Formula & Symmetry & System & Method & Result \\
\hline
KBaHgSb & P4$_2$/mmc, no. 131 & - & N12-SX & median energy of the optical transitions 2.191 eV \\
K$_2$Li$_4$SbAs & Pmm2, no. 25 & (001) in-plane biaxial strain of +1.5% & DFT-PBEsol & median energy of the optical transitions 3.348 eV; energy relative to the unstrained cell 1.520 meV/atom; mean in-plane stress, positive in tension 0.702 GPa \\